First-principles data

formula; symmetry; method; DOS at the Fermi level (SOC included) [per eV per atom]
Sr3Ir2Ge4; C2/m; r2SCAN meta-GGA; 0.41